First-principles data

| Formula | Space group | System | Theory | Remark | Result |
|---|---|---|---|---|---|
| bare W(110) slab | - | reaction Mo(MeCp)(CO)2(NO) → O* + C8H7MoNO2* (Mo(MeCp)(CO)2(NO) = dicarbonyl(methylcyclopentadienyl)(nitrosyl)molybdenum) at a full inhibitor layer of butanethiol (bound by BuSH → C4H9* + S* + ½ H2; 2.7 per nm²), less one molecule per cell,, 1.48 nm² cell | optB88-vdW//r2SCAN+rVV10 | not checked against measurements; other bonds change too | reaction energy (from the separated reactants to the adsorbed products) -8.34 eV |
| gas-phase ion-pair formation e⁻ + Si(OH)3(OEt) → Si(OH)2(OEt)⁺ + OH⁻ + e⁻ | - | - | PBE0-D3(BJ)//ωB97X-D3(BJ) | not checked against measurements | thermochemical threshold energy at 0 K 10.50 eV |
| clean Si0.25Ge0.75(001)-2×1 | - | band of the bend of SiH bonded to two Ge and Si (2 modes per cell) at the reacting site after the step SiH4(g) → SiH3* + H* (at the two atoms of one dimer (bare Si and bare Si)), 2.5 nm² cell | rev-vdW-DF2 | not checked against measurements; the product may have lower forms | infrared intensity (per cell, field normal to the surface) 0.1 km/mol |
| rearranged form of bare β-Ga2O3(010), after adsorbing 7.3 HCl per nm² | - | removal of one surface atom as GaCl3(g), 1.37 nm² cell | HSE06//r2SCAN+rVV10 | not checked against measurements; a rebuilt layer, which a real surface needn't reach; an upper bound | removal energy (at the easiest site found, with any ligands taken from the surface) 0.90 eV |
| hydroxylated m-ZrO2(-111) with 4.5 bridging OH/nm² | - | reaction Zr(NMe2)4 → Zr(NMe2)3* + NMe2* (Zr(NMe2)4 = tetrakis(dimethylamido)zirconium) at a full inhibitor layer of acetic acid (bound by AcOH + OH* → C2H3O2* + H2O; 4.5 per nm²), less one molecule per cell,, 1.33 nm² cell, gas at 10 Pa | transition-state theory on HSE06-D3(BJ)//r2SCAN+rVV10 | not checked against measurements; from a constrained structure, not a true saddle; in the adsorbed product the ligand only bridges to the surface; the product can fall back, so it assumes a further step that takes 1 s; with estimated vibrations | log10 of the net rate per site in s⁻¹, ignoring competing reactions (150 °C) -18.9; log10 of the net rate per site in s⁻¹, ignoring competing reactions (250 °C) -19.4; log10 of the net rate per site in s⁻¹, ignoring competing reactions (350 °C) -19.7 |
| a 4-layer stack of InSe in AbbA BccB CbbC BccB stacking | - | sites lettered from the bottom, anions in capitals | HSE06-D3(BJ) on r2SCAN+rVV10 geometries | not checked against measurements | electrostatic potential step (vacuum above minus below) 0.1 mV; out-of-plane 2D polarization (positive upward) 0.001 pC/m |
| Si(111) covered with adsorbed hydrogen | - | reaction Si2H6(g) + H* → Si2H5* + H2(g) (exchange with a surface group; the molecule's Si atom gives one of its own H atoms to the leaving group, and takes the surface's) at a surface Si atom, 1.15 nm² cell | r2SCAN+rVV10 | its k-points omit Γ, so the gap may be too wide | highest occupied level of the slab (before the step, relative to vacuum) -5.00 eV; lowest unoccupied level of the slab (before the step, relative to vacuum) -3.74 eV; highest occupied level of the slab (after the step, with any gaseous product gone, relative to vacuum) -5.00 eV |
| methylated amorphous SiO2 as a model for SiOCH, with 2.8 Si–CH3 nm⁻² and 1.4 OH nm⁻² | - | reaction OH* + AcOH → OAc* + H2O (AcOH = acetic acid), 1.45 nm² cell, gas at 10 Pa | transition-state theory on ωB97M-V//r2SCAN+rVV10 | r2SCAN+rVV10 missed its lab check on sticking probabilities; a lower, reacted state exists; one patch of a glass that a learned potential made; the slab may have a lower form | Arrhenius activation energy of the reaction from the adsorbed state (250 °C) 0.85 eV; log10 of the rate constant of the reaction from the adsorbed state in s⁻¹ (250 °C) 3.4; log10 of the reverse rate constant in s⁻¹ (250 °C) 7.4; log10 of the reaction probability per collision (250 °C) -6.5 |
| AlN(0001), with NH2 on three in four of the top Al atoms and NH3 on the rest, carrying the product of Ru(tmm)(CO)3 → Ru(tmm)(CO)2* + CO | - | reaction Ru(tmm)(CO)2* + H2 → Ru(tmm)(CO)2(H2) (which leaves the surface), 1.00 nm² cell, gas at 10 Pa | transition-state theory on rev-vdW-DF2//r2SCAN+rVV10 | not checked against measurements; the polar slab has an unscreened field; the precursor's own reaction is doubtful | log10 of the net rate per site in s⁻¹, ignoring competing reactions (150 °C) -4.2; log10 of the net rate per site in s⁻¹, ignoring competing reactions (250 °C) -2.5; log10 of the net rate per site in s⁻¹, ignoring competing reactions (350 °C) -1.4; log10 of the net rate per site in s⁻¹, ignoring competing reactions (450 °C) -0.5 |
| alpha-Al2O3 | R-3c | Fe on Al's site, net spin 4 μB at charge -1 and 3 μB at charge -2 | HSE06 | - | transition level above valence band (-1/-2) 7.53 eV; transition level below conduction band (-1/-2) 0.58 eV |
| self-trapped holes (a peroxide at charge +2) in amorphous In-Ga-Zn oxide (In:Ga:Zn = 10:1:1) | - | mean over sites at the top of the valence band | DD-PBE0 | a learned potential made the glass; not checked against measurements, and a related check on crystals missed | transition level below conduction band (+2/0) 1.44 eV; transition level above valence band (+2/0) 1.30 eV |
| elementary step CCCCC* + * → CCC* + C2* on Si-terminated CoSi2(111) | - | - | harmonic transition-state theory on rev-vdW-DF2 | this method missed its lab check on barriers; the surface itself rearranges | log10 of the forward rate constant in s⁻¹ (200 °C) -3.4; log10 of the forward rate constant in s⁻¹ (300 °C) -0.5; log10 of the forward rate constant in s⁻¹ (400 °C) 1.6; log10 of the backward rate constant in s⁻¹ (300 °C, per site at unit coverages) 6.1 |